First-principles data

MN12-SX run on magnesium cadmium mercury selenide MgCdHgSe3 [C2221] finished: calculated band gap = 1.49 eV
vdW-DF run on cesium niobium oxide Cs3NbO4 [Imm2], +1.5% biaxial strain in the (001) plane, other dimensions held finished: calculated band gap = 3.30 eV
revTPSS run on LiMoPO [Pmma], +2.4% biaxial strain in the (100) plane finished: calculated band gap = 0.00 eV
HSE06+D3(BJ) run on C8H6O4 [P-1], at 1 GPa finished: calculated band gap = 3.63 eV